Crystal & Space group & System & Method & Remark & Result \\
\hline
the reaction Ru(Me-amd)* → Ru* + Me-amd* on Al/Ru-terminated RuAl(110) & - & Me-amd: N,N'-dimethylacetamidinate & harmonic transition-state theory on RPBE//rev-vdW-DF2 & - & log10 of the forward rate constant in s⁻¹ at 200 °C -1.0; log10 of the forward rate constant in s⁻¹ at 300 °C 1.1; log10 of the forward rate constant in s⁻¹ at 400 °C 2.6; log₁₀(k_−1/s⁻¹), reverse step, per site with θ = 1 for each reacting adsorbate, T = 300 °C 7.3 \\
single Nb atom adsorbed on W(100) & - & - & transition-state theory on RPBE with r²SCAN+rVV10's prefactor & the same calculation in r2SCAN+rVV10 missed its lab check on barriers & single-path hopping rate in the second most favorable direction at 25 °C 4.7e-23 s⁻¹; single-path hopping rate in the second most favorable direction at 100 °C 5.1e-16 s⁻¹; single-path hopping rate in the second most favorable direction at 250 °C 5.3e-08 s⁻¹; single-path hopping rate in the second most favorable direction at 400 °C 0.0015 s⁻¹ \\
cubic CaF$_{2}$ & - & Zn–vacancy pair moving on the Ca sublattice, path: the lowest for long-range travel, charge -2 & PBEsol & a rival form or path lies close; not checked against measurements & lowest principal value of the migration dipole tensor, P$_{saddle}$ − ⟨P$_{ground}$⟩ with the ground state averaged over its orientations (positive when it dilates the lattice) 1.0 eV; intermediate principal value of the saddle-point elastic dipole tensor relative to the orientation-averaged ground state (positive = expansive) 8.0 eV; maximum eigenvalue of the elastic dipole difference P$_{saddle}$ − ⟨P$_{gs}$⟩, with ⟨ ⟩ the average over orientations (positive = expansive) 12.5 eV \\
ordered Hf$_{0.5}$Zr$_{0.5}$O$_{2}$ & Pc, no. 7 & La–vacancy complex (La$_{\mathrm{Hf}}$–V$_{\mathrm{O}}$), polar orthorhombic phase, Hf and Zr in alternate (001) planes, charge -2, spin 1/2, on the O site with 2 Hf and 1 Zr at a mean 2.11 Å, about C1 symmetry, nucleus: Zr with 7 O at 2.00 to 2.29 Å, with the most spin & r²SCAN on HSE06 geometries & not checked against measurements & ⁹¹Zr quadrupole coupling constant C$_{Q}$ -29.7 MHz \\
hydroxylated wurtzite ZnO(0001), with 5.6 bridging OH per nm² & - & surface O atom (bonded to 2 Zn, and to Al of the adsorbate; 0.2 Å above the adsorbate-free surface's top heavy atom) beside the adsorbed product of the step O-H* + AlMe2(OiPr) → O-AlMe(OiPr)* + CH4, coverage 0.92 per nm² & HSE06 ΔSCF on r²SCAN+rVV10 geometries & its lab check passed, but had no case like this; the slab has an unscreened polarization field; the slab's own field lowers the top's lines by roughly 0.2 eV against the substrate's; the product may have lower forms & O 1s binding energy (referenced to the vacuum level of the adsorbate-free surface, calibrated to one measured line) 532.26 eV; O 1s CLS relative to the substrate component -0.86 eV \\
Al-substituted diamond (Fd-3m, Al/(Al+C) = 1.56%, Al content 2.8×10²¹ cm⁻³) & - & neutral dopants arranged periodically, fixed undoped r2SCAN cell, without spin-orbit interaction & LAK on r²SCAN geometries & not checked against measurements; its carriers are neither clearly free nor bound; the valence band edge is ill-defined & computed majority-spin in-gap impurity band centroid above the valence band edge 0.18 eV; computed onset of the in-gap majority-spin impurity band (VBM set to zero) -0.08 eV; computed upper limit of the majority-spin band of impurity gap states above the valence-band maximum (VBM) 0.58 eV; filling fraction of the dopant-induced majority-spin band in the gap 83 %; percentage aluminum character of the dopant-induced in-gap band in the majority spin channel 13 %; contribution of the atoms neighboring Al to the majority-spin in-gap impurity band 33 % \\
ordered AlSb$_{0.75}$As$_{0.25}$ & P$\bar{4}$3m, no. 215 & Ge atom occupying an Al lattice site (Ge$_{\mathrm{Al}}$), ordered alloy & HSE06 & a lower state may be missing; a further charge may be stable; this method missed its lab check & highest stable defect charge state 1 e \\
Hf & P6$_{3}$/mmc, no. 194 & B–vacancy complex, B in 6-fold Hf coordination & r2SCAN & not checked against measurements; a site further from the vacancy may bind it more & E$_{b}$ of interstitial B to the vacancy (no ZPE, E$_{b}$ > 0 for attraction) -0.03 eV; ZPE-corrected binding energy of interstitial boron to the vacancy (positive for attraction) -0.03 eV \\